DFT results

formula, symmetry, case, theory, remark, result
Ta2Zn3Al3, Pmmm, "In substituting for Zn (next to 4 Al, 4 Ta and 4 Zn), 1 in 12", HISS, -, density of states within about 0.4 eV of the Fermi level 0.254 states/eV per atom
NbHf₄C₅, C2/m, "V_Hf⁰ (site 1 of 2), 30-atom simulation cell", TM, -, density of states within about 0.4 eV of the Fermi level 0.338 states/eV per atom
PbMg₂Ba₂Ge, Imma, -, HSE, -, calculated band gap 0.0 eV
Ir5Rh4, I4/mmm, -, PBEsol+DMFT, -, largest lasting moment of a d shell in the paramagnet 0.075 μB; largest instantaneous moment of a d shell 1.288 μB; mass enhancement of the quasiparticles 1.070
ZnTa₂Ti₂, Fmmm, "(010) surface plane, slab thickness = 6.5 Å", HSE, -, calculated band gap 0.0 eV
MoNbS₂Se₂, P1̄, "V_Nb⁰, 24-atom supercell, referenced to the pure elements", r²SCAN, doubtful: it includes the strain energy of another functional's geometry, defect formation energy 5.6 eV
Ta₂La₃N₆, I4/mmm, "(101) surface plane, slab thickness = 11.9 Å", optB88-vdW, -, work function 2.9 eV
TiNaK₂OF₅, I4mm, "(100) surface plane, slab thickness = 11.7 Å", HSE, -, ionization potential 8.0 eV
Ag3PO4, R3c, "Ge substituting for P, 1 in 8", GGA-PBEsol, -, substitution energy 3.4 eV
InHfZr4N4, Cm, -, r²SCAN, -, mean distance from Hf to its 3 nearest neighbours 2.216 Å; mean distance from Zr to its 3 nearest neighbours 2.305 Å
PtLaGe₃, I4mm, "Hf_La, 1 in every 5 substituted", HSE12s, -, density of states within about 0.4 eV of the Fermi level 0.246 states/eV per atom
PtK₂, Fm3̄m, "(111) surface plane, slab thickness = 8.6 Å", HSE, -, calculated band gap 2.1 eV
HfCu₂BaSe₄, I222, "(001) surface plane, slab thickness = 8.5 Å", r²SCAN, -, electron affinity 3.3 eV
Cr₂LaP₂, I4/mmm, "(101) surface plane, slab thickness = 7.1 Å", PET-OMat-S (machine-learned potential), -, surface energy 1.4 J/m²
Al₂Zr₃, P4₂/mnm, "(100) surface plane, slab thickness = 11.4 Å", GGA-PBEsol, -, work function 3.7 eV
Al₈Pt₂RhIr₅, Fmmm, -, HSE, -, volume 14 Å³ per atom
MgSrLiSiN₃, C2/m, -, HSE, -, calculated band gap 4.2 eV
Ga5AlN6, Pm, "neutral N vacancy (site 6 of 6), 24-atom cell", GGA-PBEsol, -, calculated widest gap near the Fermi level 1.558 eV; calculated gap between filled and empty levels 0.000 eV
Ti₃HfMg₂O₁₀, Cm, -, r²SCAN, -, density 4.665 g/cm³; mean distance to the nearest neighbour 1.917 Å; lattice constant a 9.865 Å; lattice constant b 3.802 Å; lattice constant c 10.07 Å; β of the conventional cell 90.89 °
Mn4GeS8, R-3m, "neutral Mn vacancy (site 1 of 2), 26-atom cell, from the pure elements", GGA-PBEsol, -, defect formation energy 0.4 eV
Mo3RuN4, P-6m2, "Mn substituting for Mo (site 4 of 4), 16.7% Mn", r²SCAN, doubtful: this method may have relaxed the cell to another structure than the given one, net spin moment of the cell 6.254 μB; largest spin moment on one atom 3.388 μB
Al₈V₄Sc, I4/mmm, "Si_Al (10-fold site), 1 in every 16 substituted", GGA-PBEsol, doubtful: it relaxed to a cell whose proportions differ from the given one's by over 8%, substitution energy -0.6 eV
vanadium disilicide (VSi₂), P3₂12, "Zn_Si, 1 in every 18 substituted", r2SCAN+rVV10, -, density of states within about 0.4 eV of the Fermi level 0.430 states/eV per atom
AlGa₂InAs₄, I4̄, "Ga_Al⁰, 32-atom simulation cell", GGA-PBEsol, -, calculated widest gap near the Fermi level 0.434 eV; calculated gap between filled and empty levels 0.434 eV